Computed values

r2SCAN+rVV10 predicts that the etch step (*Si)SiCl3 + HCl(g) → *SiH + SiCl4(g) (HCl breaking the last Si-Si back bond; once the site has reacted with 2 Cl2) on silicon (100)-(2×1) with a single chlorine on each dimer atom (1.18 nm² supercell) (remark: includes the strain of a crowded layer) has a zero-point correction to the adsorption energy before reaction of 0.03 eV and a zero-point correction to the reaction energy (from the separated reactants to the separated products) of 0.06 eV.